Within rigid-ion Morse (force field), ordered Ge0.5Si0.5O2 (Cmmm) (uniaxially strained by +1.5% along [100]) is found to have an E_strained − E_unstrained of 2.050 meV/atom and a longitudinal stress in uniaxial tension (+) or compression (−) of 4.852 GPa. Within PET-OMAD-S (machine-learned potential), As1 Nb1 Se8 Tl6 (P-43m) (-3% equibiaxial strain in (001), other strain components zero) is found to have an E_strained − E_unstrained of 8.715 meV/atom and a mean in-plane stress (negative in compression) of -1.802 GPa. Al1 Ga1 In2 O6 (R3) (-4.5% equibiaxial strain in (0001), other strain components zero) was studied in PBE+D3(BJ), where its E_strained − E_unstrained equals 77.66 meV/atom and its mean in-plane stress (negative in compression) equals -27.02 GPa. Mn1 Ni2 Pt1 (Pmm2) ((010)-plane biaxial strain: -2.4%) was studied in SevenNet-0 (machine-learned potential), where its E_strained − E_unstrained equals 9.078 meV/atom and its mean in-plane stress (negative in compression) equals -5.172 GPa. Within DFT-PBEsol, octalithium stannate (R-3) ((10-10)-plane biaxial strain: -2%) is found to have an E_strained − E_unstrained of 5.080 meV/atom and a mean in-plane stress (negative in compression) of -4.252 GPa. Cd1 Mg2 O4 Zn1 (P4/mmm) ((001)-plane biaxial strain: -3%) was studied in DFT (LDA), where its E_strained − E_unstrained equals 20.43 meV/atom and its mean in-plane stress (negative in compression) equals -11.13 GPa. potassium fluorosilicate (Fm-3m) ((111)-plane biaxial strain: -1%) was studied in DFT (LDA), where its E_strained − E_unstrained equals 0.875 meV/atom and its mean in-plane stress (negative in compression) equals -0.589 GPa. Within GFN1-xTB (tight binding), ordered Ge0.75Si0.25 (P3m1) (uniaxially strained by -1.2% along [1-100]) is found to have an E_strained − E_unstrained of 1.128 meV/atom and a longitudinal stress in uniaxial tension (+) or compression (−) of -1.255 GPa. Pd1 Si4 Ti2 Zr1 (Pm) (uniaxially strained by -3% along [010]) was studied in PET-MAD-S 1.6 (machine-learned potential), where its E_strained − E_unstrained equals 7.033 meV/atom and its longitudinal stress in uniaxial tension (+) or compression (−) equals -4.769 GPa. Ga7As6Sb (I-4m2) (+1.6% biaxial strain in the (001) plane, other dimensions held) was studied in PET-OMat-S (machine-learned potential), where its E_strained − E_unstrained equals 4.942 meV/atom and its mean in-plane stress (negative in compression) equals 1.936 GPa. Within PET-OMat-S (machine-learned potential), GST124 (R-3m) (+2.4% equibiaxial strain in (0001), other strain components zero) is found to have an E_strained − E_unstrained of 10.23 meV/atom and a mean in-plane stress (negative in compression) of 2.152 GPa. Within DFT-PBE, ordered Sn0.5Si0.5O2 (P2_1) ((001)-plane biaxial strain: +1%) is found to have an E_strained − E_unstrained of 0.434 meV/atom and a mean in-plane stress (negative in compression) of 0.313 GPa. Within DFT-PBE, ordered InP0.5As0.5 (P-4m2) (+3% shear, axes [110] and [001]) is found to have an E_strained − E_unstrained of 2.696 meV/atom and a shear stress of 1.058 GPa. Within DFT (LDA), a two-dimensional structure of Ga4 S1 Se1 Te2 (both in-plane lattice constants changed by -1.2%) is found to have an E_strained − E_unstrained of 2.998 meV/atom and a mean normal membrane stress (tension positive) of -1.158 N/m. Hf2 S8 Ti1 Zr1 (P2/m) (+2.25% shear, axes [010] and [001]) was studied in DFT (LDA), where its E_strained − E_unstrained equals 0.549 meV/atom and its shear stress equals 0.385 GPa. theta-aluminum oxide ((001)-plane biaxial strain: -2%) was studied in rigid-ion Morse (force field), where its E_strained − E_unstrained equals 6.291 meV/atom and its mean in-plane stress (negative in compression) equals -5.213 GPa. Al2 Ga1 O6 Y1 (R32) ((0001)-plane biaxial strain: +3%) was studied in SevenNet-l3i5 (machine-learned potential), where its E_strained − E_unstrained equals 21.97 meV/atom and its mean in-plane stress (negative in compression) equals 10.65 GPa. C1 N3 Zr6 (R3) (-4.5% equibiaxial strain in (0001), other strain components zero) was studied in PET-MAD-S 1.6 (machine-learned potential), where its E_strained − E_unstrained equals 84.73 meV/atom and its mean in-plane stress (negative in compression) equals -22.75 GPa. Within SevenNet-0 (machine-learned potential), lanthanum yttrium oxide (P3m1) ([1-100] axis strained by +2.4%, remaining dimensions unchanged) is found to have an E_strained − E_unstrained of 4.977 meV/atom and a longitudinal stress in uniaxial tension (+) or compression (−) of 4.189 GPa. CuPt-ordered GaP0.5As0.5 (R3m) ((0001)-plane biaxial strain: +2.25%) was studied in RPBE, where its E_strained − E_unstrained equals 10.37 meV/atom and its mean in-plane stress (negative in compression) equals 3.094 GPa. Within DFT-PBEsol, Co2 In1 Zr2 (P4/mbm) (uniaxially strained by +1.5% along [100]) is found to have an E_strained − E_unstrained of 1.550 meV/atom and a longitudinal stress in uniaxial tension (+) or compression (−) of 1.877 GPa. Ge2ZrSnO6 (R3m) (-1% biaxial strain in the (10-10) plane) was studied in DFT-PBEsol, where its E_strained − E_unstrained equals 1.586 meV/atom and its mean in-plane stress (negative in compression) equals -1.688 GPa. manganese(II) pyrophosphate (P2_1/c) (+1.6% equibiaxial strain in (001), other strain components zero) was studied in MACE-MPA-0 (machine-learned potential) (remark: not the ground state), where its E_strained − E_unstrained equals 4.490 meV/atom and its mean in-plane stress (negative in compression) equals 3.586 GPa. ordered Hf0.2Ti0.8Se2 (P-3m1) ((0001)-plane biaxial strain: +1.6%) was studied in PBE+D3(BJ), where its E_strained − E_unstrained equals 3.902 meV/atom and its mean in-plane stress (negative in compression) equals 2.061 GPa.